DFT results

Task: estimate the r²SCAN result for F-43m ZnSe containing 6.9×10²⁰ cm⁻³ of Sb_Se defects (3.12% of Se sites) (regular array of uncharged dopant atoms, r2SCAN-optimized cell of the undoped host, site point group -43m, spin-orbit effects omitted) (remark: not checked against measurements; another form is close in energy, and other methods may prefer it; its carriers are neither clearly free nor bound; the valence band edge is ill-defined).
Answer: energy shift on doping of the lowest component of the split valence band maximum in the minority-spin channel -0.224 eV, spectral weight of the lowest VBM-derived level (minority spin) 52 %, doping-induced energy shift of the second-lowest VBM sublevel, minority spin 0.459 eV and minority-spin spectral weight of the second-lowest level of the split valence band edge 46 %

Q: What does PBE0-D3(BJ)/SMD//B3LYP-D4 give for the aqueous cleavage of the Si-O bond of Si-OH at a corner of the cage Si4O6, whose other corners bear H (a cluster model of SiO2) by water (3 further explicit waters, in pure water, associative path) (remark: this method missed its lab check; in ωB97M-V/SMD it lies below a neighboring minimum, so is no barrier from that side)?
A: The ΔG of TS2 vs. separated reactants (H transfer, 25 °C) is 34.2 kJ/mol and the Gibbs energy ΔG of transition state 3 (hydrogen transfer step) with respect to infinitely separated reactants at 25 °C is 35.1 kJ/mol.

Task: estimate the HSE result for Sc on Mg's site next to a vacancy of Mg in MgO (space group Fm-3m) (in its lowest form at each charge) (remark: not checked against measurements).
Answer: Ω_rel for q = -1 with E_F at the valence-band maximum 5.6 Å³, relaxation volume at charge -1, Fermi level at the bottom of the conduction band -4.8 Å³, lower bound over defect orientations of the formation energy change per unit tensile biaxial strain in the (001) plane, charge -1, Fermi level at VBM -85 meV/%, biaxial strain coefficient of the defect formation energy ((001) plane, tensile positive), highest value over all orientations, charge state -1, Fermi energy at the valence-band edge -67 meV/%, lowest slope of formation energy vs. tensile strain among defect orientations, uniaxial stress along [110], charge -1, Fermi level at the valence band maximum -40 meV/% and strain coefficient of the formation energy (tension positive) for uniaxial loading along [110] with free lateral relaxation, most positive over orientations, charge -1, Fermi level at E_V -27 meV/%

Task: estimate the r2SCAN+rVV10 result for one triplet O2 molecule in SnO₂ glass (at one cell's bottleneck, in a ring of 5 Sn and 5 O atoms, centred 1.43 Å from the nearest atom of the undisturbed glass, closest contact O to O 2.15 Å, at the transition state) (remark: a learned potential made the glass; the search can miss sites where the gas takes an electron or reacts).
Answer: net molecular charge (Bader) -0.28 e, fraction of the free-molecule spin retained on the molecule 0.86, intramolecular bond length 1.253 Å, maximum displacement d_max of any glass atom 0.82 Å and distortion energy of the glass matrix 1.53 eV

Q: What does DFT-LDA give for Mg-doped t-Hf₀.₅Zr₀.₅O₂ (P42/nmc) with 3.12% cation substitution, 1.56% charge-compensating and 1.56% uncompensated O vacancies per O site (unstressed, disorder represented by a single Zr₁₆Hf₁₅MgO₆₂ quasirandom cell) (remark: not checked against measurements; the cell is held, and may deform if free)?
A: The mean high-frequency relative permittivity is 5.59.

Q: What does r2SCAN+rVV10//rev-vdW-DF2 give for AlH₃I adsorbed on the Al/Cu-terminated (001) surface of η2-CuAl, indexed with b < c < a (remark: the same calculation in rev-vdW-DF2 missed its lab check)?
A: The formation energy relative to Al(s), HI(g) and H₂(g) is -2.99 eV.

Task: estimate the PBE0-D3(BJ)/SMD//B3LYP-D4 result for Si–N bond cleavage by HF₂⁻ at SiF₂-NH in the SiF₂NH(SiH₂NH) ring (silicon nitride cluster model) in aqueous solution (associative pathway, 3 additional explicit waters, etchant concentration 1 mol/L) (remark: this method missed its lab check).
Answer: ΔG_RC relative to isolated reactants (T = 25 °C) 26.0 kJ/mol, Gibbs free energy of the first intermediate (adduct) relative to the separated reactants at 25 °C -11.4 kJ/mol, ΔG(TS2, 2 H transfers) vs. separated reactants at 25 °C -14.1 kJ/mol, Gibbs free energy change from the separated reactants to the second intermediate, an adduct, at 25 °C -62.8 kJ/mol, ΔG(INT3, adduct) vs. separated reactants at 25 °C -64.2 kJ/mol and free energy of the third transition state (Si-N bond breaking) with respect to the isolated reactants at 25 °C -58.4 kJ/mol

Q: What does r2SCAN+rVV10 give for the etch step (*O)SiF3 + HCl(g) → *OH + SiClF3(g) (HCl breaking the last Si-O back bond; once the site has reacted with 2 HF) on amorphous SiO₂ with a surface concentration of 1.4 free –OH sites/nm² (scission of the 1.59 Å bond at the Si with starting bonds Si-F 1.56, 1.57, 1.58 Å and Si-O 1.59 Å, in-plane cell area 1.45 nm²) (remark: one patch of a glass that a learned potential made; one site of one small amorphous model; the surface is metastable, as it has a lower form)?
A: The change in zero-point energy from the adsorbed reactant to the transition state is -0.04 eV, the ZPE correction to the transition-state energy relative to the separated reactants is 0.00 eV, the zero-point contribution to the adsorption energy of the reactant is 0.04 eV and the vibrational zero-point energy of the separated products relative to that of the separated reactants is 0.10 eV.

Task: estimate the HSE06 on r2SCAN geometries result for an In atom (bonded to 6 O; 3.95 Å from the defect) at an O vacancy holding one H (charge -1; as H on metal; the missing O was bonded to 1 In, 1 Ga and 1 Zn; nearest metals Ga at 1.6 Å, In at 1.9 Å, Zn at 1.9 Å, Ga at 3.2 Å and In at 3.5 Å) in InGaZnO₄ quenched into the amorphous state at 3 K ps⁻¹ (remark: such values missed their lab check, which had only other elements; a learned potential made the glass; metals trap two of the electrons, and in HSE06 such forms are almost never as stable as charge +1; includes a lasting rearrangement of the glass; the sign means little, as η is near 1).
Answer: C_Q (e²qQ/h) of ¹¹⁵In 116 MHz

Task: estimate the RPBE//rev-vdW-DF2 result for the step HCOOH* → COOH* + H* on DMBD-precovered Ru(0001) (1.3 DMBD/nm²) (1.59 nm² cell, dmbd: 2,3-dimethylbutadiene) (remark: not checked against measurements).
Answer: surface reaction energy ΔE, each adsorbate in its own cell -0.63 eV

Q: What does r²SCAN give for CdTe (space group F4̄3m) (under uniaxial strain perpendicular to (110), in-plane lattice parameters fixed) (remark: not checked against measurements; in r2SCAN an instability sets in before the peak)?
A: The ideal strength under uniaxial strain (first maximum of the true stress) is 6.88 GPa, the engineering strain at the peak of the tensile stress–strain curve is 21 % and the ideal strength normalized by the longitudinal modulus is 0.109.

Q: What does r2SCAN+rVV10 give for HfO₂ (polar orthorhombic Pca2₁) doped with Cr on 12.5% of the cation sublattice and charge-balanced by vacancies on 3.12% of O sites (stress-free, one Hf₂₈Cr₄O₆₂ SQS, homogeneous ferroelectric reversal along the tetragonal-mediated path) (remark: not checked against measurements; the tetragonal structure is distorted)?
A: The transition-state energy for polarization switching, relative to the initial polar state is 105.6 meV per formula unit, the reaction energy of polarization switching, E_final − E_initial, without dopant rearrangement is 43.6 meV per formula unit and the half of the polarisation reversal 2P_s along the c-axis is 40.5 μC/cm².